First-principles data

r2SCAN+rVV10 gives NaAuTe (No. 63) (spin-restricted) an E$_{f}$ of -0.55 eV/atom.
r²SCAN gives a Ga$_{15}$Mo$_{8}$BO$_{48}$(001) slab (No. 42) (remark: perhaps lowered by a distortion) a surface formation energy of 1.09 J m⁻².
the study of a defect (r2SCAN+rVV10, against HSE06's band edges) predicts that a cobalt interstitial (Co$_{\mathrm{i}}$) in Ba$_{2}$SiTe$_{4}$ (No. 11) has a defect formation energy for a midgap Fermi level, minimized over the allowed atomic chemical potentials of 1.86 eV and a midgap interstitial formation energy E$_{form}$ relative to the elemental phase of 1.19 eV.
HSE06 gives Bi$_{3}$InS$_{6}$ (No. 160) a calculated minimum direct band gap of 1.65 eV and a calculated fundamental gap including spin–orbit effects of 1.00 eV.
r²SCAN predicts that V$_{4}$C$_{3}$ (No. 65) has a volume of 9.9 Å^3/atom.
r²SCAN gives Ta$_{5}$Mo$_{2}$ (No. 139) a volume of 17.3 Å^3/atom.
r²SCAN predicts that Rh$_{2}$Sn (No. 62) has a minimum site-exchange energy of two unlike atoms of 2.13 eV.
r2SCAN+rVV10 predicts that the (111) surface of Y2Cu2Ag (Cmmm) has an E$_{vac}$ − E$_{F}$ of 3.59 eV.